Sc6Sn2O in P-3m1, No. 164
functional: a calculation of the electrons' pair interaction (RPA screening on LDA's bands)
electron-electron repulsion parameter μ: 0.47